Computed values

Compound, Space group, Case, Functional, Remark, Result
K4CdP2, R-3m, -, HSE06, -, net magnetization 0.0 μB per atom
1T-HfTe2, P-3m1, -, "Meep, on r2SCAN+D4", -, wire-grid polarisation extinction ratio for 248 nm light 39.7 dB; pass-axis transmittance of the wire grid at 248 nm 43 %
Zr4CoN2, Cmcm, -, "a learned potential, quasi-harmonic to first order, on a structure that the potential relaxed and DFT didn't", -, mean linear thermal expansivity at 300 K calculated with a machine-learned force field (MLFF) 6.4 10⁻⁶/K; linear thermal expansivity α averaged over 300–1000 K with a machine-learned force field 7.2 10⁻⁶/K; MLIP-predicted mode-averaged Gruneisen parameter at T = 300 K 1.51; thermal pressure coefficient αK_T at 300 K (MLIP) 3.62 MPa/K; a-axis CTE at 300 K (MLIP) 7.3 10⁻⁶/K; coefficient of thermal expansion in the b direction at 300 K calculated with a machine learning interatomic potential 6.5 10⁻⁶/K
Ta2V2AuC3, P6_3/mmc, -, "r2SCAN, for the best-conducting or the mean polarisation", above a zero of ε1 at 0.36 eV that is too damped to count, lowest plasmon energy (best-conducting or mean polarization) 12.05 eV
Bi5Se8, F-43m, -, r²SCAN, -, "mean imaginary relative permittivity ε″ due to interband transitions in the 800–2500 nm range 5.2; volume-normalized absorption cross-section of a small spherical particle in water, averaged over λ = 700–1350 nm 2.27 μm² per μm³; volume-normalized absorption cross-section of a small spherical particle in water, averaged over λ = 400–700 nm 4.0 μm² per μm³"
rutile GeO2, P42/mnm, "temperature: 900, bands: hse06, doping: 21", "Boltzmann transport at a constant relaxation time (r2SCAN's bands fitted to HSE06's, with spin-orbit coupling)", -, maximum p-type power factor at 900 K (τ = 10 fs) 25.0 μW/(cm K²); maximum p-type power factor along the best axis at 900 K (τ = 10 fs) 25.8 μW/(cm K²); p-type power factor anisotropy at 900 K (best-axis peak over worst-axis value at the same doping) 1.0
Sn5SbTe4, I4/mmm, -, r²SCAN, -, second-largest principal plasma energy ħω_p as a fraction of the largest 1; α_sol (flat surface) 29 %; daylight transmittance at a film thickness of 10 nm 13 %; Q_LSP (−ε′/ε″) at 633 nm 0.77; R(633 nm) 77 %; polarization contrast in reflectance at 633 nm 2 points
V3Zn, Pm-3n, (310) surface, PBEsol, -, surface energy σ 2.5 J/m^2
Ba2IrO3, Immm, -, r²SCAN, -, largest site-resolved magnetic moment 0.31 Bohr magnetons; saturation magnetic polarisation Js 0.00 T; absolute value of the spin polarization at EF 0.00 %; E(lowest non-FM order) − E(FM) -16 meV per magnetic atom
RbVO3, Pbcm, -, r2SCAN+rVV10, -, "r2SCAN-BTE phonon thermal conductivity at 300 K, maximised over all directions 2.04 W/mK"
AlSbCl8, Cmcm, -, r2SCAN+rVV10, -, net magnetization 0.0 μB per atom
hexagonal Bi2Ge2Te5, P-3m1, -, HSE06+D3, -, "maximum phonon frequency ω_max at Γ (HSE06, no NAC) 172 1/cm"
GaAl(PO4)2, C2, -, HSE06+D3, -, volume 14 A^3/atom
Na8Au3, R-3m, -, r2SCAN+rVV10, -, spectral width of the hyperbolic region 0.00 eV; chroma C* 14; CIE 1976 lightness (L*) 91; CIELAB a* -6; yellowness (b*) 12; smallest principal plasma frequency ħω_p 3.37 eV
Bi3Te4, R-3m, -, vdW-DF-cx, -, net magnetization 0.0 μB per atom
BaSrDySbO6(100) slab, F-43m, -, r²SCAN, -, surface energy σ 1.2 J/m^2